Within r2SCAN, from the optical spectrum, C15b NdMgNi4 is found to have a plasma energy of the free electrons of 3.34 eV. Mo2S3 [P21/m] was studied in r2SCAN, from the optical spectrum, where its plasma energy of the free electrons equals 2.85 eV.